| Compound | Symmetry | Functional | Width of the hyperbolic range of photon energy [eV] | Chroma C* | Lightness L* | Redness a* | Yellowness b* | Least plasma energy over polarisations [eV] |
|---|---|---|---|---|---|---|---|---|
| Sc₉Al₃N₂ | P3̄m1 | r2SCAN | 0.00 | 2 | 76 | 2 | -2 | 1.77 |
| Ta3WB4 | Amm2 | r2SCAN | 0.00 | 8 | 78.8 | -1 | 8 | 4.80 |
| 2H-AgNiO₂ | P6₃/mmc | r2SCAN | 0.23 | 7 | 62 | 0.00 | -7 | 2.05 |
| Sc4Bi3Se | R-3m | r2SCAN | 0.08 | 2 | 72 | 0.00 | -2 | 1.60 |
| Sc₂RuAl₃ | P6₃/mmc | r2SCAN+rVV10 | 0.00 | 4 | 79 | 1 | 4 | 2.29 |
| RbAu₄Zn₄ | I4/m | r2SCAN | 0.00 | 18 | 84.4 | 5 | 17 | 4.97 |
| HfTaN | P4/nmm | r2SCAN | 0.00 | 18 | 77.5 | -1 | 18 | 5.11 |
| CoPtO₂ | R3̄m | r2SCAN | 1.01 | 3 | 73 | 3 | -1 | 0.12 |
| Ti₂V₂C₃ | C2/m | r2SCAN | 0.00 | 4 | 74 | 2 | 3 | 2.68 |
| Sc₂BiSe | P6̄m2 | r2SCAN+rVV10 | 0.00 | 3 | 65 | 3 | 0.0 | 3.00 |
| YCuSb₂ | P4/nmm | r2SCAN | 0.26 | 2 | 75 | 2 | 0.0 | 2.12 |
| YSn₂ | Cmcm | r2SCAN | 0.00 | 3 | 79 | 1 | 3 | 4.23 |